HSE06 hybrid DFT gives Cl on O's site in Ge3Sb2O9 (P63/m) (site 12i at 0.1 0.43 0.1) a transition level ε(+/-) measured from the VBM of 2.44 eV and a transition level ε(+/-) measured down from the CBM of 2.04 eV.